Simulation summary

At the HSE06 with spin-orbit coupling level, monoclinic Sn2PbHg3NaK5 in C2/m shows an excess of the least direct gap over the band gap by HSE06 with spin-orbit coupling of 0.09 eV, a narrowing of HSE06's band gap by spin-orbit coupling of -0.51 eV and a band gap by HSE06 without spin-orbit coupling of 0.00 eV.